Computed values

formula	space group	case	theory	remark	E_f [eV]
trigonal lead bismuth telluride PbBi4Te7	P-3m1	neutral tellurium antisite on the bismuth site (site 2 of 2), pure-element reservoirs, 36-atom supercell	PBE+D3(BJ)	-	1.3
orthorhombic ordered Ge1.5Si1.5N4	Imm2	neutral silicon vacancy defect (4-fold site), pure-element reservoirs, 28-atom supercell	DFT-LDA	doubtful: it includes the strain energy of another functional's geometry	9.1
tetragonal ordered AgAl0.5Ga0.5Se2	I-4	neutral selenium vacancy defect, pure-element reservoirs, 40-atom supercell	r2SCAN meta-GGA	-	3.0
trigonal Ga6P5As	P3m1	neutral oxygen interstitial, pure-element reservoirs, 36-atom supercell	DFT (PBEsol)	-	-1.2
monoclinic Li2CdSiO4	C2/m	neutral oxygen vacancy defect (5-fold site), (001) biaxial strain ε = -2.4% (indexed on the ordered crystal's axes), 24 atoms per cell, elemental reference states	DFT (PBEsol)	-	5.3
tetragonal Al-Ir compound Al2Ir	P4/mmm	neutral iridium antisite on the aluminum site, supercell of 24 atoms, under iridium-rich conditions	DFT (PBE)	-	-0.1
ThCr2Si2-type BaPd2As2	-	neutral barium vacancy defect, pure-element reservoirs, 25-atom supercell	DFT (PBE)	-	3.5
Si4Ge3C	P-43m	neutral Ge vacancy, 32-atom cell, from the pure elements	MACE-MPA-0 (machine-learned potential)	-	1.3
rhombohedral ordered Zn0.5Cd0.5TiO3	R3	neutral zinc antisite on the cadmium site, pure-element reservoirs, 40-atom supercell	r2SCAN meta-GGA	-	-0.4
In2GaAlO6	P-6m2	neutral O interstitial, 30-atom cell, from the pure elements	MACE-MPA-0 (machine-learned potential)	-	1.6
In3Ga2Al3N8	P3m1	neutral Al-on-In antisite (site 1 of 3), 48-atom cell, from the pure elements	DFT (PBE)	-	-3.5
rhombohedral Ta-Al compound TaAl	R-3m	neutral tantalum vacancy defect, supercell of 32 atoms, under tantalum-rich conditions	LAK	doubtful: it includes the strain energy of another functional's geometry	2.1